DFT results

Crystal; Symmetry; Functional; Remark; Alloy formation enthalpy from the Pmmn parent compounds FrNa2P and FrLi2P [meV/atom]
Fr2NaLi3P2; Pm; r2SCANh; doubtful: it includes the strain energy of another functional's geometry; 27.23